Calculated properties

- yttrium monoxide (YO) (No. 194): PBEsol resistivity ρ at 300 K 22 uOhm cm